compound, space group, functional, bulk modulus B0 [GPa]
ordered ScAl0.5Ga1.5As3, "P31m, No. 157", GGA-PBEsol, 63